First-principles data

According to HSE06 on r2SCAN+rVV10 geometries, P42/nmc-phase ZrO2 with 6.25% Mo cation substitution compensated by vacancies on 3.12% of the cation sites (σ = 0, single SQS configuration, Zr29Mo2O64) (remark: not checked against measurements) has an E_HOMO − E_HOMO(polar Pca2_1 phase), anion-aligned of -0.13 eV and a conduction band edge relative to that of the polar Pca21 phase, with levels aligned at the anions of 0.15 eV.